DFT results

Calculations on SnCdCu₂Te₂Se₂ in C2 with r2SCAN+rVV10 yield a magnetic moment of 0.0 μB/atom. Calculations on Heᵢ in Rh₃ZrGe₂ in Pmc2₁ with r2SCAN yield a binding energy of one added He atom of -2.96 eV, a volume that one added He atom takes up of 8.3 Å³ and a change of the cell's net moment with one He atom added of 0.00 μB. Calculations on NaGeNbO₅ in P2₁/c with G0W0 from r2SCAN yield a calculated band gap by G0W0 of 5.58 eV. Calculations on Liᵢ in ordered Hf₀.₅Zr₀.₅O₂ in P4̄m2 with r2SCAN, against HSE06's band edges yield a defect's donor level, below the conduction-band bottom of 0.56 eV, a defect's acceptor level, above the valence-band top of 5.40 eV and a defect's deepest level, from the nearer band edge of 0.56 eV. With HSE06, we obtain for zircon-type DyAsO₄ (remark: 4f levels left out) a calculated least direct gap of 6.05 eV and a calculated band gap with spin-orbit coupling of 6.05 eV. Calculations on Ga₂Ni₂La₃ in Pbcm with r2SCAN yield a bulk modulus of 66 GPa. With HSE06, we obtain for Ra₃In₂P₄O₁₆ in P2₁/c a calculated band gap of 5.7 eV. With PBEsol, we obtain for chalcopyrite CdSiAs2 in I-42d a binding energy of a hydrogen-like donor of 2.8 meV, an orbital radius of a hydrogen-like donor of 160.4 Å and a static permittivity that screens a point charge of 16.1. Calculations on CoFe₆ in R3̄m with r2SCAN yield a volume of 12 Å³/atom. With r2SCAN, we obtain for Y₂O₂Se in P3̄m1 a bulk modulus of 118 GPa. Calculations on Hf₇Ba₂O₁₆ in R3̄ with G0W0 with spin-orbit coupling yield a calculated band gap of 6.1 eV. With HSE06, as a correction to r2SCAN+rVV10, we obtain for the (100) facet of Bi₂SrO₄ in C2/m an ionisation energy by HSE06 of 5.21 eV and an electron affinity by HSE06 of 1.49 eV. With r2SCAN, we obtain for Ti₃ZrCa₄Ge₄O₂₀ in P1̄ a shear modulus of 62 GPa and a Young's modulus of 158 GPa. Calculations on FeCuO₃ in R3̄ with r2SCAN+U yield a bulk modulus of 209 GPa. Calculations on the (112̄2) facet of Pd₆S in P3̄1c with r2SCAN yield an adsorption energy of whole H2O in r2SCAN of -0.75 eV. With r2SCAN+rVV10, we obtain for the (01-1) surface of BaSrCeBiO6 in P-1 a surface energy of 1.1 J/m2. With HSE06, we obtain for Ta₂Sr₂O₇ in Cmcm a magnetic moment of 0.0 μB/atom. With BEEF-vdW, on RPBE's structures, we obtain for the (110) facet of SnAuCa₂ in P4/mmm an adsorption energy of H by BEEF-vdW of -0.23 eV, an adsorption energy of CO by BEEF-vdW of -0.53 eV and an adsorption energy of H less that of CO by BEEF-vdW of 0.30 eV. With r2SCAN, we obtain for Pd₃Ge in I4/mcm a formation energy of -0.4 eV/atom. Calculations on ordered Ba₀.₅Ca₀.₅Sn in Cmcm with r2SCAN yield a volume of 34 Å³/atom. With a learned potential, harmonic, on a structure that the potential relaxed and DFT didn't, we obtain for MoZrHf₁₄O₃₂ in P1 (element: Mo) a lowest optical phonon at Γ (negative if imaginary) by a learned potential of 95 cm⁻¹, a highest phonon at Γ without the LO shift by a learned potential of 797 cm⁻¹, a lowest phonon among the waves that double the cell (negative if imaginary) by a learned potential of 64 cm⁻¹, a most imaginary phonon (negative, or 0 if there is none) by a learned potential of 0 cm⁻¹, a top of the phonon spectrum by a learned potential of 811 cm⁻¹ and a mean phonon frequency by a learned potential of 379 cm⁻¹. Calculations on the (110) facet of Sc₃AsTe₃ in I4₁32 with r2SCAN yield a surface energy of 0.5 J/m2. With r2SCAN+rVV10, we obtain for FeTe in I4̄m2 a calculated least direct gap of 0.56 eV. With r2SCAN, we obtain for Sn₄Ho₃Li₄ in Immm a formation energy of -0.7 eV/atom. Calculations on the (100) facet of CaSrSi in Pnma (slab: large) with the study of adsorption in HSE06+D4 (starting from r2SCAN's structures) (remark: at this coverage) yield an adsorption energy of H by HSE06+D4 of 0.15 eV. With r2SCAN, we obtain for AlNi₁₂VTi₂ in P6̄m2 a formation energy of -0.4 eV/atom. With r2SCAN, we obtain for the (101̄0) facet of Ru₃LuB₂ in P6/mmm a surface energy of 2.3 J/m2. Calculations on the (001) facet of SnSbTe₃ in P2₁/m with r2SCAN+rVV10 yield a surface energy of 0.2 J/m2. With r2SCAN, we obtain for Rh₆SrGe₄ in P6̄m2 a formation energy of -0.7 eV/atom. With r2SCAN+rVV10, we obtain for IrS4 in P21/c a shear modulus of 24 GPa and a Young's modulus of 61 GPa. With the study of adsorption in HSE06+D4 (starting from r2SCAN's structures), we obtain for the (410) surface of CaCuAs2 in Pnma an adsorption energy of H by HSE06+D4 of -0.18 eV. Calculations on IrAgTe₄ in P2/m with r2SCAN+rVV10 yield an energy of the cheapest swap of two unlike atoms of 0.95 eV.